Calculated properties

Sn₄GeSi₃ [R3m] | MS2 (remark: doubtful) | electronic density of states near the Fermi level (within about 0.2 eV) 0.200 states/eV per atom
ScRhPtAu [Pmmm] | DFT (PBEsol) | electronic density of states near the Fermi level (within about 0.2 eV) 0.799 states/eV per atom | average v_F 3.274 10⁵ m/s | Voigt–Reuss–Hill shear modulus 90.82 GPa | Hill Young's modulus E_H 236.3 GPa | intraband plasma frequency ω_p (isotropic average) 4.225 eV | (ρλ)_avg over directions 10.86 10⁻¹⁶ Ω m²
Mg₂LaZn₄ [I4/mmm] | WC | electronic density of states near the Fermi level (within about 0.2 eV) 0.458 states/eV per atom
Ta₂CrIr [P4/mmm] | r2SCAN+SOC | electronic density of states near the Fermi level (within about 0.2 eV) 0.650 states/eV per atom
Mn₂FeGa [P4/mmm] | LDA (VWN) | electronic density of states near the Fermi level (within about 0.2 eV) 0.857 states/eV per atom | average v_F 2.494 10⁵ m/s | spin polarisation in the vicinity of the Fermi level 7.51 % | maximum site-projected spin moment 1.803 Bohr magnetons
NbW [Cmme] | r2SCAN meta-GGA | electronic density of states near the Fermi level (within about 0.2 eV) 0.653 states/eV per atom | average v_F 5.963 10⁵ m/s | Voigt–Reuss–Hill shear modulus 83.93 GPa | Hill Young's modulus E_H 225.4 GPa | Poisson's ratio ν_H in the Hill approximation 0.343 | longitudinal wave speed c_L in a polycrystal 5.067 km s⁻¹
TaWTi2C4 [P3m1] | SOGGA | electronic density of states near the Fermi level (within about 0.2 eV) 0.592 states/eV per atom
Ti₂PdAu₃ [P4mm], keeping the Zr₂PdAu₃ lattice | DFT (PBEsol) | electronic density of states near the Fermi level (within about 0.2 eV) 0.668 states/eV per atom
VW3N4 [Amm2] | DFT-LDA | electronic density of states near the Fermi level (within about 0.2 eV) 0.495 states/eV per atom
MoGeAs [P3212] | HSE06 hybrid DFT | electronic density of states near the Fermi level (within about 0.2 eV) 0.488 states/eV per atom
Mn₂FePb [P4/mmm] | HSE06 hybrid DFT | electronic density of states near the Fermi level (within about 0.2 eV) 0.261 states/eV per atom | spin polarisation in the vicinity of the Fermi level 0.89 % | maximum site-projected spin moment 4.359 Bohr magnetons
Y3AsBi2 [P-3m1], on the lattice of Y3PBi2 | r2SCAN meta-GGA | electronic density of states near the Fermi level (within about 0.2 eV) 0.141 states/eV per atom
YCoNiB₂ [I-4m2] | r2SCAN meta-GGA | electronic density of states near the Fermi level (within about 0.2 eV) 0.425 states/eV per atom | intraband plasma frequency ω_p (isotropic average) 4.495 eV | in-plane Drude plasma frequency 4.195 eV | c-axis Drude plasma frequency 5.042 eV | (ρλ)_avg over directions 12.50 10⁻¹⁶ Ω m² | resistivity–mean free path product in the basal plane 13.29 10⁻¹⁶ Ω m²
BaWP₃ [C2/m] | DFT (PBEsol) | electronic density of states near the Fermi level (within about 0.2 eV) 0.359 states/eV per atom
Ni₅As [Cmmm] | WC | electronic density of states near the Fermi level (within about 0.2 eV) 1.353 states/eV per atom | maximum site-projected spin moment 0.001 Bohr magnetons
TaIr [P4/mmm] | AM05 | electronic density of states near the Fermi level (within about 0.2 eV) 0.717 states/eV per atom | average v_F 6.501 10⁵ m/s | Voigt–Reuss–Hill shear modulus 123.9 GPa | Hill Young's modulus E_H 327.3 GPa | second-order elastic constant C11 499.4 GPa | second-order elastic constant C12 167.7 GPa
Ni₂AuGa [P4/mmm], -2.4% (001) biaxial strain | HSE06 hybrid DFT | electronic density of states near the Fermi level (within about 0.2 eV) 0.211 states/eV per atom | average v_F 3.689 10⁵ m/s | elastic strain energy 10.44 meV per atom | direction-averaged in-plane stress σ_ip (positive for tension) -5.554 GPa
Au₂In₃Ag [R3m] | mBEEF | electronic density of states near the Fermi level (within about 0.2 eV) 0.316 states/eV per atom
SrAuIn₂Ge [I4mm] | WC | electronic density of states near the Fermi level (within about 0.2 eV) 0.273 states/eV per atom
CdY₂Ag [P4/mmm], +2.4% (001) biaxial strain | DFT (PBEsol) | electronic density of states near the Fermi level (within about 0.2 eV) 0.939 states/eV per atom | average v_F 3.073 10⁵ m/s | direction-averaged in-plane stress σ_ip (positive for tension) 2.025 GPa
Pd₂Pt₂Al [C2/m], keeping the Ni₂Pt₂Al lattice | vdW-DF-C09 | electronic density of states near the Fermi level (within about 0.2 eV) 0.713 states/eV per atom
SrAgZnGe₂ [I-4m2] | DFT (PBEsol) | electronic density of states near the Fermi level (within about 0.2 eV) 0.227 states/eV per atom | Voigt–Reuss–Hill shear modulus 38.74 GPa | Hill Young's modulus E_H 97.67 GPa | second-order elastic constant C11 125.3 GPa | second-order elastic constant C12 28.84 GPa | second-order elastic constant C13 45.33 GPa
Ir3Ni3Ge2Si [P-62m] | HISS+SOC | electronic density of states near the Fermi level (within about 0.2 eV) 0.352 states/eV per atom
Pd₅InGe [P4/mmm] | HSE06 hybrid DFT | electronic density of states near the Fermi level (within about 0.2 eV) 0.238 states/eV per atom